{"compound": "cubic HfMn4Ga", "space_group": "F-43m, no. 216", "method": "DFT (r2SCAN)", "Fermi-level DOS including spin-orbit effects [per eV per atom]": 0.57}
{"compound": "triclinic CAs2O5", "space_group": "P1, no. 1", "method": "r2SCAN+rVV10", "effective mass of holes in a direction inclined at 9° to [1−10] [m0]": 0.78, "effective mass of holes in a direction inclined at 14° to [110] [m0]": 5.4}